Calculated properties

Crystal	Space group	System	Theory	Remark	Result
tetragonal Ag1 Al2 Pt2 Ru1	P-4m2, tetragonal	-	PBEsol	-	bulk resistivity at room temperature 30 μΩ cm
trigonal Hg5 Se2 Te4 Zn1	P3m1, trigonal	-	Stillinger-Weber (force field)	-	polycrystalline shear modulus in the Voigt-Reuss-Hill approximation 16.40 GPa; Young's modulus E in the Hill approximation 44.07 GPa; C11 72.42 GPa; C12 36.72 GPa; C13 33.19 GPa; C33 71.52 GPa
monoclinic Bi2 La2 P1 Sb1 Y2	P2/m, monoclinic	-	PET-MAD-S 1.6 (machine-learned potential)	-	lowest optical-branch frequency at the BZ center (negative for an imaginary mode) 53.74 cm-1
tetragonal Al1 Cu2 Ga1 Se4	I-42m, tetragonal	-	PBEsol	without LO-TO splitting	highest-frequency Γ mode without LO–TO splitting 359 cm-1
tetragonal Cd2 La2 N1 Sb2	I4/mmm, tetragonal	-	PET-OMAD-S (machine-learned potential)	-	atomic volume 25 Å³ per atom
hexagonal Al3 Au1 Ca3 Si2	P-62m, hexagonal	-	r2SCAN	doubtful	electronic DOS in a window of about ±0.2 eV centered on the Fermi energy 0.160 states/eV per atom
monoclinic Mo2 S2 Se1 Te1	Cm, monoclinic	-2% biaxial strain parallel to (100)	PET-OMAD-S+D3(BJ) (machine-learned potential)	without LO-TO splitting	highest-frequency Γ mode without LO–TO splitting 438 cm-1
AlSiS	R-3m	-	optB88-vdW	-	atomic volume 22 Å³ per atom